Simulation summary

| crystal | symmetry | system | method | result |
|---|---|---|---|---|
| LiGeBO4 | I-4 | - | r2SCAN | hull distance 0.0 meV per atom; cohesion energy 5.55 eV/atom; ρ<sub>calc</sub> 3.67 g/cm³ |
| MgIn<sub>2</sub>B<sub>2</sub>O<sub>6</sub> | P-1 | T = 300 K | r2SCAN | κ<sub>L</sub> ∥ a (within one 100 nm grain) 4.5 W/mK; phonon thermal conductivity in the b direction inside one 100 nm grain 2.9 W/mK; single-grain lattice thermal conductivity κ<sub>l</sub> (c axis, 100 nm grain) 2.1 W/mK |